Calculated properties

Q: What does WC give for the (110) surface of L10 NiZn (P4/mmm) (5.8 Å film) (remark: doubtful: it includes the strain energy of another functional's geometry)?
A: The surface energy is 1.87 J/m^2.

Q: What does PBE+D3(BJ) give for the (11$\bar{2}$0) surface plane of GaAl$_{3}$PAs$_{3}$ (R3m, no. 160) (film thickness 4.0 Å) (remark: doubtful: it includes the strain energy of another functional's geometry)?
A: The surface energy is 0.83 J/m^2.

Task: estimate the SCAN result for Mo incorporated on the W sublattice in tungsten trisulfide (Pm$\bar{3}$m, no. 221) (substituted fraction x = 1/8).
Answer: substitutional energy -0.13 eV

Q: What does PBEsol give for the (10$\bar{1}$0) surface plane of SnPb$_{2}$Si$_{3}$Ge$_{6}$ (P31m, no. 157) (film thickness 12.4 Å)?
A: The surface energy is 0.58 J/m^2.

Q: What does PET-MAD-S 1.6+D3(BJ) (machine-learned potential) give for iodine trifluoride (Cmc2$_{1}$, no. 36) (remark: doubtful: it relaxed to a cell whose proportions differ from the given one's by over 8%)?
A: The atomic volume is 16.9 Å³/atom.

Q: What does HSE06@PBE give for a freestanding sheet of ordered In$_{0.5}$Ga$_{0.5}$S (P$\bar{3}$m1, no. 164) (1-layer) (remark: doubtful)?
A: The E$_{vac}$ − E$_{VBM}$ is 6.66 eV.

Q: What does PBEsol+U give for the (010) surface plane of gadolinium yttrium germanide (GdYGe$_{2}$) (Amm2, no. 38) (film thickness 4.3 Å)?
A: The largest local spin magnetic moment μ$_{spin}$ is 7.080 Bohr magnetons.

Task: estimate the PBE result for the (11$\bar{2}$0) surface plane of hcp yttrium (P6$_{3}$/mmc, no. 194) (film thickness 10.8 Å) (remark: doubtful: it includes the strain energy of another functional's geometry).
Answer: surface energy 1.00 J/m^2

Task: estimate the PBEsol result for MgCdCr4Se8 (F-43m).
Answer: G$_{H}$ 25.01 GPa, VRH Young's modulus 67.47 GPa, highest Gamma-point phonon wavenumber of the calculated cell 293.8 cm-1, largest local spin magnetic moment μ$_{spin}$ 2.800 Bohr magnetons, ΔE$_{mix}$ vs. Fd$\bar{3}$m CdCr$_{2}$Se$_{4}$ and Fd$\bar{3}$m MgCr$_{2}$Se$_{4}$ -0.195 meV/atom and Poisson's ratio (Voigt–Reuss–Hill average) 0.349

Task: estimate the HSEsol result for a (11-20) film of Sb (about 11 Å thick, with Sn for the outermost Sb).
Answer: theoretical band gap E$_{g}$ 0.00 eV

Q: What does rev-vdW-DF2 give for a freestanding sheet of boron nitride (P$\bar{6}$m2, no. 187) (3 layers thick)?
A: The ⟨d$_{NN}$⟩ is 1.449 Å, the separation of the outermost nuclei along the surface normal is 6.547 Å and the average spacing between adjacent layers is 3.273 Å.

Q: What does MS2 give for a sheet of TlGaSeTe (R3m) (3 layers)?
A: The density of states within about 0.2 eV of the Fermi energy is 0.064 states/eV per atom.

Task: estimate the r²SCAN+rVV10 result for the (110) surface plane of NiMg intermetallic (Pm$\bar{3}$m, no. 221) (film thickness 10.6 Å).
Answer: density of states within about 0.2 eV of the Fermi energy 0.492 states/eV per atom

Q: What does PBEsol give for In substituting for Ge in GeSiO4 (C2221) (1 in 4)?
A: The largest local spin magnetic moment μ$_{spin}$ is 0.157 Bohr magnetons.

Task: estimate the SevenNet-l3i5 (machine-learned potential) result for SnGe$_{3}$S$_{2}$Te$_{2}$ (Pm, no. 6).
Answer: G$_{H}$ 9.09 GPa, VRH Young's modulus 23.79 GPa, highest Gamma-point phonon wavenumber of the calculated cell 243.9 cm-1, Poisson's ratio (Voigt–Reuss–Hill average) 0.309, polycrystalline longitudinal elastic wave velocity v$_{l}$ 2.555 km s⁻¹ and polycrystalline transverse sound velocity 1.344 km s⁻¹

Task: estimate the PBE result for the (110) surface plane of CoNi$_{4}$Al$_{5}$ intermetallic (P4/m, no. 83) (film thickness 9.1 Å).
Answer: density of states within about 0.2 eV of the Fermi energy 0.571 states/eV per atom, spin polarisation near the Fermi level 3.02 % and largest local spin magnetic moment μ$_{spin}$ 0.118 Bohr magnetons

Q: What does PBEsol give for the (010) surface of ZrSiC2 (Pmc21) (6.2 Å film)?
A: The E$_{vac}$ − E$_{VBM}$ is 3.87 eV.

Q: What does r²SCAN+D3(BJ) give for In2TeSe (Cm)?
A: The lattice parameter along the a axis is 17.65 Å, the b-axis lattice constant is 4.178 Å, the c-axis length is 13.03 Å, the crystal density is 5.495 g/cm³, the ⟨d$_{NN}$⟩ is 2.710 Å and the conventional unit-cell parameter β is 124.6 degrees.

Q: What does HSE06@PBE give for the (110) surface plane of zinc blende gallium nitride (film thickness 6.4 Å)?
A: The EA is 3.86 eV.
In experiments on GaN (P63mc), the electron affinity is 4.06 eV (approximate).

Task: estimate the PET-OMat-S (machine-learned potential) result for Al4AsP3 (Cm).
Answer: bulk modulus K 78 GPa

Q: What does LAK give for strontium stannate (Imma, no. 74)?
A: The theoretical largest gap near E$_{F}$ is 3.010 eV and the theoretical electronic gap between occupied and empty levels is 3.010 eV.
In experiments on SrSnO3 (perovskite, Pnma), the optical gap is 4.06 eV.

Q: What does PBEsol give for L10 CoPt (remark: doubtful: it includes the strain energy of another functional's geometry)?
A: The formation energy per atom is -0.06 eV atom⁻¹.

Q: What does r2SCAN give for a (100) film of VO2 (about 9 Å thick)?
A: The work function Φ is 6.03 eV.

Task: estimate the PET-OMat-S (machine-learned potential) result for a neutral missing Mg atom in ordered Cd$_{0.5}$Mg$_{0.5}$S (P3m1, no. 156) (36-atom simulation cell, with respect to the elemental phases).
Answer: ΔE$_{f}$ 5.61 eV

Task: estimate the HSE03 result for the (10$\bar{1}$0) surface plane of silver lithium chloride (AgLiCl$_{2}$) (R$\bar{3}$m, no. 166) (film thickness 7.5 Å).
Answer: theoretical band gap E$_{g}$ 3.43 eV

Task: estimate the PBEsol result for the (001) surface plane of hafnium titanium nitride (HfTi$_{2}$N$_{3}$) (Immm, no. 71) (film thickness 4.6 Å).
Answer: ⟨d$_{NN}$⟩ 2.102 Å, extent of the slab's atomic coordinates along the surface normal 3.076 Å and shortest interatomic distance 2.039 Å

Task: estimate the PET-OMat-S (machine-learned potential) result for SrPdCdGa2 (P4/nmm) (remark: without LO-TO splitting).
Answer: highest-frequency Γ mode without LO–TO splitting 189 cm-1

Task: estimate the PBE result for the (11$\bar{2}$0) surface plane of Ga$_{2}$Al$_{3}$Sb$_{4}$As (R3m, no. 160) (film thickness 8.7 Å).
Answer: ⟨d$_{NN}$⟩ 2.617 Å, extent of the slab's atomic coordinates along the surface normal 7.302 Å and shortest interatomic distance 2.448 Å

Q: What does PBEsol give for vanadium niobium oxide (VNbO$_{4}$) (Cmmm, no. 65)?
A: The magnetic moment is 0.30 Bohr magnetons per atom.

Q: What does PBEsol give for Sn substituting for Si in Hf2CSi (Imm2) (25% Sn)?
A: The density of states within about 0.4 eV of the Fermi energy is 0.619 states/eV per atom.

Q: What does PBEsol give for Cl incorporated on the S sublattice in a sheet of niobium disulfide (substituted fraction x = 1/24)?
A: The density of states within about 0.4 eV of the Fermi energy is 0.435 states/eV per atom.

Q: What does PBEsol give for manganese nickel zinc telluride (MnNiZn$_{2}$Te$_{4}$) (Pmm2, no. 25) (subjected to +2% equibiaxial strain parallel to (001), a {001} plane of the underlying tetragonal lattice) (remark: doubtful: the moment doesn't fit the electron count, so bands are partly filled on this k-mesh)?
A: The largest local spin magnetic moment μ$_{spin}$ is 3.868 Bohr magnetons.